the reaction MoF5* → MoF4* + F* on Si-terminated Mo3Si(110) precovered with 5.9 CH3 per nm², 1.35 nm² cell by rev-vdW-DF2 (remark: the surface itself rearranges; the layer rearranges into a higher form than its reference, and a lower one may exist; further bonds break past the saddle) → dTS(Mo-F), breaking bond 2.68 Å, magnitude of the imaginary frequency at the transition state in the rigid-slab approximation 86 1/cm, total net Bader charge of the adsorbed species in the TS geometry -2.10 e, ZPE correction to the forward barrier -0.02 eV
ordered In₀.₂₅Al₀.₇₅P (P4̄3m), manganese substitutional on aluminum (MnAl), an ordered alloy, in the growth that favours it most, with chemical potentials relative to the elements of -1.01 eV for Mn and -1.28 eV for Al by r2SCAN with HSE06 band edges (remark: the defect may not keep this charge in a larger cell; not checked against measurements) → formation energy at the VBM for charge state -2 5.08 eV
amorphous In-Ga oxide (In:Ga = 1:2), O atom (bonded to 3 In and 1 Ga; 2.64 Å from the defect) at an O vacancy holding one H (charge -1; as H on metal; the missing O was bonded to 1 In and 2 Ga; nearest metals Ga at 1.5 Å, In at 1.6 Å, Ga at 2.3 Å, Ga at 3.3 Å and In at 3.4 Å) by r2SCAN (remark: not checked against measurements; a learned potential made the glass; metals trap two of the electrons, and in HSE06 such forms are almost never as stable as charge +1; without the cell's charged background, about 0.2 eV higher per unit of positive charge; with the core hole its sign may differ) → initial-state contribution to the O 1s binding energy shift from the average over O atoms in the defect-free film -0.16 eV, ΔEB(O 1s, initial state) with respect to the same site in the defect-free cell -0.01 eV
α-quartz SiO2 (P3221), S on O's site next to a vacancy of Si, charge -1, spin 1/2, about C1 symmetry, nucleus: Si with 4 O at 1.62 to 1.83 Å and 1 S at 2.26 Å, 2.26 Å from the atom with the most spin by HSE06 (remark: this charge is never the stable one; the isotropic part lacks core polarization) → isotropic hyperfine constant a(²⁹Si) 17.2 MHz, b(²⁹Si) (A∥ = a + 2b) -1.09 MHz
monoclinic hafnium oxide (P2₁/c), calcium substitutional on hafnium neighboring the copper interstitial (Ca_Hf–Cuᵢ), charge -3 by r2SCAN → atoms-in-molecules (AIM) charge of one oxygen atom 1.7 Å from the defect's center -1.29 e, atoms-in-molecules (AIM) charge of one oxygen atom 1.8 Å from the defect's center -1.27 e, atoms-in-molecules (AIM) charge of one oxygen atom 2.5 Å from the defect's center -1.29 e, atoms-in-molecules (AIM) charge of one oxygen atom 2.7 Å from the defect's center -1.36 e, atoms-in-molecules (AIM) charge of one oxygen atom 2.9 Å from the defect's center -1.36 e, atoms-in-molecules (AIM) charge of one oxygen atom 3.0 Å from the defect's center -1.37 e
tungsten disilicide (I4/mmm), C11b structure, in tension along [111], other stresses relaxed by r2SCAN (remark: past the first instability in r2SCAN) → energy relative to the unstrained structure at 12.5% tensile strain 246.0 meV/atom, energy relative to the unstrained structure at 15% tensile strain 327.7 meV/atom, energy relative to the unstrained structure at 17.5% tensile strain 411.5 meV/atom, energy relative to the unstrained structure at 18.1% tensile strain 432.3 meV/atom, energy relative to the unstrained structure at 18.8% tensile strain 453.2 meV/atom, energy relative to the unstrained structure at 19.4% tensile strain 473.9 meV/atom
Ti at the Σ3 [11̄0] symmetric tilt grain boundary with (111) boundary plane in bcc W, substituting for W, 2.87 solute atoms per nm² by PBEsol + Landauer transport (remark: the same calculation in r2SCAN missed its lab check on pure metals' clean boundaries; the solute hardly binds there; the solute's site lies off the boundary plane; the functionals differ widely on the added resistance; may not be converged) → change in specific resistance relative to the clean grain boundary -0.040 fΩ m², ASR (area-specific resistance) 1.37 fΩ m², average reflection probability R 56.1 %, areal Landauer conductance 0.4082 ×10¹⁵ S/m²
uncovered (0001) face of ruthenium, C atom (bonded to H and 2 C, and to 2 Ru of the surface) of intact adsorbed (benzene)(1,3-cyclohexadiene)ruthenium, coverage 0.99 per nm² by r2SCAN ΔSCF on r2SCAN+rVV10 geometries (remark: not checked against measurements; partly dissociated, with a bond stretched by over 18%) → core-level C 1s binding-energy shift (relative to C bonded to H, 2 C and Ru in gaseous Ru(C6H6)(chd), a mean over 6 such atoms, after adding the adsorbate-free surface's work function) -0.73 eV, initial-state part of the C 1s shift (relative to C bonded to H, 2 C and Ru in gaseous Ru(C6H6)(chd), a mean over 6 such atoms, after adding the adsorbate-free surface's work function) 1.78 eV, final-state (screening) part of the C 1s shift (relative to C bonded to H, 2 C and Ru in gaseous Ru(C6H6)(chd), a mean over 6 such atoms, after adding the adsorbate-free surface's work function) -2.51 eV
amorphous indium gallium zinc oxide with an atomic ratio of In:Ga:Zn = 5:1:6, In atom (bonded to 4 O; to 5 O without the defect; 2.48 Å from the defect) at an O vacancy holding one H (charge +1; as H on metal; the missing O was bonded to 2 In and 1 Ga; nearest metals Ga at 1.8 Å, In at 2.5 Å, In at 2.5 Å, Zn at 3.2 Å and In at 3.6 Å) by HSE06 on r2SCAN geometries (remark: such values missed their lab check, which had only other elements; a learned potential made the glass) → indium-115 quadrupolar coupling C_Q -400 MHz
the aqueous oxidation of the Si-P bond of Si(OH)3-PH2 (a cluster model of phosphorus-doped silicon) by HO2⁻, 3 further explicit waters, etchant at 1 mol/L, multistep oxidation by LC-ωPBE-D3(BJ)/SMD//B3LYP-D4 (remark: this method missed its lab check) → activation free energy at 25 °C (largest rise from the reactants or any earlier minimum) 83.2 kJ mol⁻¹, common logarithm of the transition-state theory (TST) rate per bond per second in 1 molar etchant at 25 °C -1.8
P6₃mc phase of GaN with 1.39% of its gallium atoms replaced by lead (6.1×10²⁰ cm⁻³), periodic array of neutral dopants, at the undoped r2SCAN lattice, no spin-orbit coupling by TASK on r2SCAN geometries (remark: not checked against measurements) → zone-folding-corrected conduction-band group velocity relative to the undoped band's, at the Fermi level that one electron per dopant would give 0.94, conduction-band spectral weight after unfolding, at the energy one electron per impurity atom would reach 86 %, projection of the conduction band onto Pb atoms at the Fermi energy for one electron per dopant atom 2.2 %, site-projected conduction-band weight (replaced atom, before doping, at the level reached with one electron per dopant) 0.5 %
NiSi (Pnma), randomly placed Ru atoms on Ni sites, 12.0 per 100 lattice sites, or 24% of the Ni sites by PBEsol (remark: a cell changed shape, which a film might not allow) → N(EF) 0.30 states/(eV atom)